Compound & Symmetry & System & Functional & Result \\
\hline
tetragonal Al1 Fe1 Ge1 & #131 & copper replacing iron (Cu_Fe), sublattice concentration 1/8 & r2SCAN & cell length a 4.066 Å; length of lattice vector c 5.312 Å; average distance from the impurity site to the 10 nearest atoms 2.511 Å; relative change in mean atomic volume 1.524 % \\
monoclinic Ca1 O8 P2 Sn1 & #12 & antimony replacing phosphorus (Sb_P), sublattice concentration 1/6 & HSE06 & cell length a 8.096 Å; unit cell dimension b 5.375 Å; length of lattice vector c 7.232 Å; average distance from the impurity site to the 4 nearest atoms 1.860 Å; relative change in mean atomic volume 2.440 % \\
monoclinic Fe5 Sn1 & #12 & - & r2SCAN & cell length a 8.908 Å; unit cell dimension b 4.176 Å; length of lattice vector c 5.202 Å; volumetric mass density 8.401 g/cm^3; avg. NN distance rNN 2.505 Å; β (conventional cell) 125.6 degrees \\
orthorhombic Ba2 F6 Pb1 & #71 & - & r2SCAN & cell length a 4.319 Å; unit cell dimension b 6.097 Å; length of lattice vector c 12.90 Å; volumetric mass density 5.824 g/cm^3; avg. NN distance rNN 2.599 Å; mean bond length at the Ba site for 8-fold coordination 2.666 Å \\